{"compound": "tetragonal Fe2 Ga3", "space_group": "I4/mmm, No. 139", "method": "r²SCAN", "volume [Å³/atom]": 14}
{"compound": "Mn2Al2As", "space_group": "C2/m", "method": "r²SCAN", "volume [Å³/atom]": 16}